First-principles data

At the DFT (LDA) level, NaPt3B [P6/mmm] shows a formation energy of -0.4 eV/atom.
At the DFT-PBEsol level, InBiTe2 [R-3m] shows a formation energy of -0.2 eV/atom.